* In$_{4}$NPAs$_{2}$ (#1), P1 chemical order, 58% hetero-pairs: DFT-r2SCAN E$_{form}$ -0.2 eV per atom